Calculated properties

RbMg2AsSe [I-4m2], -0.5% biaxial strain in the (001) plane
functional: PBEsol
remark: without LO-TO splitting
maximum zone-center phonon frequency (no LO-TO splitting): 320 cm⁻¹